Calculated properties

HSE06 gives an Al–vacancy defect pair (AlGa–VGa) in monoclinic ZnGaInO4 [P2/m, #10] (ordered cation arrangement, net magnetization 0 μB (q = -1), 1 μB (q = -2), local-minimum rather than ground-state structure for q = -1) (remark: one charge is never the lowest (negative U); a lower electronic state was found; such barriers missed their lab check, and real ones can be far lower) a classical capture barrier from the configuration-coordinate curves (hole capture at charge -2) of 0.07 eV and a Marcus capture barrier (hole capture at charge -2) of 0.07 eV.